Simulation summary

Crystal; Case; Theory; Remark; Result
clean ruthenium (0001) surface; "reaction Ru(tmm)(CO)3 → Ru(tmm)(CO)3* (between the inhibitors; Ru(tmm)(CO)3 = tricarbonyl(trimethylenemethane)ruthenium) at a full inhibitor layer of butyl(dimethylamino)dimethylsilane (bound by SiMe2(nBu)(NMe2) → SiC8H20N* + ½ H2; 1.9 per nm²), 10 Pa gas pressure, 1.57 nm² cell"; transition-state theory on r²SCAN+rVV10; "not checked against measurements; from a constrained structure, not a true saddle; the inhibitors move aside, over an unknown barrier; the top may be a constrained point on the way into the layer; with estimated vibrations"; "log10(A / s⁻¹) for the reaction from the adsorbed state at 250 °C 12.1; base-10 logarithm of the unimolecular rate constant from the adsorbed state in s⁻¹ at 250 °C 9.4"
amorphous SiO2 with 4.1 OH per nm²; "reaction Ru(tmm)(CO)3 → Ru(tmm)(CO)2* + CO (Ru(tmm)(CO)3 = tricarbonyl(trimethylenemethane)ruthenium) at a full inhibitor layer of octylphosphonic acid (bound by OctPO3H2 + OH* → PC8H18O3* + H2O; 4.1 per nm²), 1.45 nm² cell, gas at 10 Pa"; transition-state theory on r²SCAN+rVV10; "not checked against measurements; from a constrained structure, not a true saddle; one patch of a glass that a learned potential made; the slab has a lower form; with estimated vibrations"; "log10(A / s⁻¹) for the reaction from the adsorbed state at 250 °C 11.9; base-10 logarithm of the unimolecular rate constant from the adsorbed state in s⁻¹ at 250 °C -48.9"
amorphous HfO2 with 6.7 F per nm²; "reaction [C4H9S]* + Ru(tmm)(CO)3 → [C4H9S]Ru(tmm)(CO)2* + CO (Ru(tmm)(CO)3 = tricarbonyl(trimethylenemethane)ruthenium) at a full inhibitor layer of butanethiol (bound by BuSH + F* → C4H9S* + HF; 4.2 per nm²), 1.19 nm² cell"; HSE06-D3(BJ)//r²SCAN+rVV10; "not checked against measurements; one patch of a glass that a learned potential made; the slab has a lower form"; "ΔE, separated reactants → adsorbed products 1.22 eV; reaction energy to the fully separated products, referenced to the separated reactants 1.40 eV"
clean tungsten (110) surface; "reaction HfCl4 → HfCl3* + Cl* at a full inhibitor layer of pinacolborane (bound by HBpin → BC6H12O2* + ½ H2; 2.7 per nm²), less one molecule per cell,, supercell area of 1.48 nm²"; optB88-vdW//r²SCAN+rVV10; "not checked against measurements; the inhibitors move aside, over an unknown barrier"; "transition-state level, with the zero of energy at the separated reactants -2.59 eV; activation energy E_a referenced to the adsorbed state 0.21 eV; change in transition-state energy due to the inhibitor (inhibited − uninhibited, most favorable site on each) -0.15 eV; ΔE, separated reactants → adsorbed products -2.58 eV"
TiN (100), bare; inhibitor layer of acetone (bound by acetone → C3H5O* + ½ H2), lateral cell area 1.78 nm², 0.6 molecules per square nanometre; r²SCAN+rVV10; -; "van der Waals surface coverage 0.14; largest opening diameter 12.3 Å; mean top-atom height of the adsorbed molecules above the surface 4.1 Å"
clean copper (111) surface; reaction HfCp2Me2 → Hf(C5H5)2Me* + Me* (HfCp2Me2 = bis(cyclopentadienyl)dimethylhafnium), 10 Pa gas pressure, 0.88 nm² cell; transition-state theory on optB88-vdW//r²SCAN+rVV10; "r2SCAN+rVV10 missed its lab check on sticking probabilities; an approximate top, which may be no true saddle; an unconfirmed saddle; with estimated vibrations"; base-10 logarithm of the unimolecular rate constant from the adsorbed state in s⁻¹ at 250 °C 4.1
hydroxylated wurtzite ZnO(0001), with 5.6 bridging OH per nm²; reaction O-H* + HfCp(NMe2)3 → O-Hf(C5H5)(NMe2)2* + HNMe2 (HfCp(NMe2)3 = (cyclopentadienyl)tris(dimethylamido)hafnium), 1.08 nm² cell; r²SCAN+rVV10; "this method missed its lab check on barriers; a lower path may exist; other bonds change too; the polar slab has an unscreened field"; transition-state level, with the zero of energy at the separated reactants -2.19 eV
Si(100)-(2×1), with one H on each dimer atom, carrying the product of Si-H* + MoCp2H2 → Si-MoH2(C5H5)* + CpH; H2 adsorbed, supercell area of 1.18 nm²; transition-state theory on ωB97M-V//r²SCAN+rVV10; "not checked against measurements; the precursor's own reaction is doubtful"; "log10 of the molecular desorption rate constant in s⁻¹ at 150 °C 11.6; log10 of the molecular desorption rate constant in s⁻¹ at 250 °C 11.6; log10 of the molecular desorption rate constant in s⁻¹ at 350 °C 11.5; log10 of the molecular desorption rate constant in s⁻¹ at 450 °C 11.4"
amorphous MoO3 slab with a surface OH density of 4.1 per nm², modeling the native oxide on molybdenum; "reaction C4H12NOSi* + H2O → C4H13NOSi + OH* at a full inhibitor layer of bis(dimethylamino)dimethylsilane (bound by SiMe2(NMe2)2 + H* → SiC4H12N* + C2H7N; 2.0 per nm²), supercell area of 1.46 nm²"; r²SCAN+rVV10; "this method missed its lab check on layers' densities and losses; from a constrained structure, not a true saddle; one patch of a glass that a learned potential made"; "activation energy E_a referenced to the adsorbed state 1.60 eV; transition-state level, with the zero of energy at the separated reactants 0.70 eV"
AlN(0001), with NH2 on three in four of the top Al atoms and NH3 on the rest, carrying the product of N-H* + MoCp2H2 → N-MoH2(C5H5)* + CpH; reaction MoH2(C5H5)* + H2 → MoH3* + CpH, 10 Pa gas pressure, 1.00 nm² cell; transition-state theory on optB88-vdW//r²SCAN+rVV10; "not checked against measurements; the polar slab has an unscreened field; the precursor's own reaction is doubtful"; "Arrhenius activation energy of the gaseous product's desorption step, 250 °C 2.37 eV; common logarithm of k_des in s⁻¹ for the volatile product at 250 °C -3.6"
Ge(100)-(2×1), with one H on each dimer atom; reaction Ge-H* + SnCl4 → Ge-SnCl3* + HCl, 1.28 nm² cell; optB88-vdW//r²SCAN+rVV10; "r2SCAN+rVV10 missed its lab check on barriers; an approximate top, which may be no true saddle"; "activation energy E_a referenced to the adsorbed state 0.95 eV; transition-state level, with the zero of energy at the separated reactants 0.42 eV"
amorphous Si3N4 with 4.3 NH2 and 4.3 NH per nm², carrying the product of CoCp(CO)2 → Co(C5H5)(CO)* + CO; reaction Co(C5H5)(CO)* + H2 → Co(C5H5)(CO)(H2) (which leaves the surface, with the co-reactant's H-H bond parted), supercell area of 1.16 nm²; HSE06-D3(BJ)//r²SCAN+rVV10; "not checked against measurements; a lower path may exist; a spin crossing wasn't calculated; a structure isn't fully relaxed; its edge-sharing tetrahedra may be unusually reactive; its electronic state is in doubt; one patch of a glass that a learned potential made; the precursor's own reaction is doubtful; the slab has a lower form"; "activation energy E_a referenced to the adsorbed state 0.79 eV; transition-state level, with the zero of energy at the separated reactants 0.67 eV"
disordered RuO2 layer on Ru(0001), with 3.8 OH per nm² (a model of ruthenium's native oxide); "reaction MoCl5 → MoCl4* + Cl* at a full inhibitor layer of 3-hexyne (bound by hexyne → C6H10*; 0.6 per nm²), 1.57 nm² cell, gas at 10 Pa"; transition-state theory on r²SCAN+rVV10; "not checked against measurements; from a constrained structure, not a true saddle; its electronic state is in doubt; one patch of a glass that a learned potential made; with estimated vibrations"; "Arrhenius activation energy at 400 °C, relative to the adsorbed state 0.31 eV; log10(A / s⁻¹) for the reaction from the adsorbed state at 400 °C 13.2; base-10 logarithm of the unimolecular rate constant from the adsorbed state in s⁻¹ at 400 °C 10.9; log10 of the site-normalized forward reaction rate in s⁻¹ at 400 °C, treating the reaction as irreversible 4.1"